Computed values

| Formula | Symmetry | Case | Method | Remark | Result |
|---|---|---|---|---|---|
| monoclinic Cu2CdSiSe3Te | Cm, #8 | (010)-oriented surface, 8.2-Å-thick slab | HSE06 hybrid DFT | - | electron affinity (EA) 3.80 eV |
| monoclinic CrPd2O6 | C2/m, #12 | - | r2SCAN+rVV10 | - | average interlayer spacing 4.303 Å |
| lead diselenide | I4/mcm, no. 140 | substitutional erbium impurity at the lead site, 1 in 8 | DFT (PBEsol) | doubtful | total spin magnetic moment of the cell 2.574 μB; largest atomic spin magnetic moment 2.473 μB |
| monoclinic Pd8Al2Sb | C2/m, #12 | (100)-oriented surface, 6.6-Å-thick slab | HSE03 | - | electronic DOS in a window of about ±0.2 eV centered on the Fermi energy 0.341 states/eV per atom |
| trigonal Fe2Co3Ga | P-3m1, #164 | (10-10)-oriented surface, 6.9-Å-thick slab | r2SCAN+rVV10 | - | workfunction 4.51 eV |
| orthorhombic InGa3P4 | Amm2, #38 | nitrogen atom occupying a phosphorus lattice site (N_P) (next to 4 Ga), sublattice concentration 1/16 | HSE06 hybrid DFT | - | theoretical widest band gap in the vicinity of the Fermi level 0.992 eV; theoretical HOMO-LUMO gap 0.992 eV |
| rhombohedral ZnInAsTe | R3m, #160 | bismuth atom occupying a tellurium lattice site (Bi_Te), sublattice concentration 1/7 | AM05 | doubtful | total spin magnetic moment of the cell 0.221 μB; largest atomic spin magnetic moment 0.059 μB |
| tetragonal Co2PdNi2 | I4/mmm, #139 | - | PBEsol+DMFT | - | largest paramagnetic-state d-shell local moment at long times 1.501 μB; largest instantaneous d-shell magnetic moment 1.837 μB; mass enhancement factor 3.838 |
| tetragonal HfTiZnGa | I-4m2, #119 | - | DFT (PBEsol) | without LO-TO splitting | highest phonon wavenumber at q = 0 (without LO–TO splitting) 247 cm-1 |
| orthorhombic ScBiFe2O6 | Amm2, #38 | neutral oxygen-site vacancy (V_O) (next to 1 Fe), 30-atom supercell | TASK | not the ground state | total spin magnetic moment of the cell 28 μB; largest atomic spin magnetic moment 4.134 μB |
| famatinite Cu3SbS4 | - | lead atom occupying a copper lattice site (Pb_Cu) (site 2 of 2), sublattice concentration 1/12 | DFT-LDA | - | electronic DOS in a window of about ±0.4 eV centered on the Fermi energy 0.369 states/eV per atom |
| tetragonal Ni4AgAl5 | P4/mmm, #123 | (110)-oriented surface, 8.1-Å-thick slab | r2SCAN meta-GGA | - | workfunction 4.72 eV |